Computed values

A neutral vacancy on the Ag sublattice (V$_\text{Ag}$) (site 4 of 5) in Sn$_{4}$CuAg$_{11}$ in Fmm2 (32-atom cell) was studied in r2SCAN, where its mean outward shift of the defect site's first shell of neighbours equals -0.035 Å and its largest shift of a host atom equals 0.059 Å.
Within PBEsol, a neutral Sn-on-Te antisite in Sn3Se2Te in P-3m1 (24-atom cell) is found to have a mean outward shift of the defect site's first shell of neighbours of -0.124 Å and a largest shift of a host atom of 0.126 Å.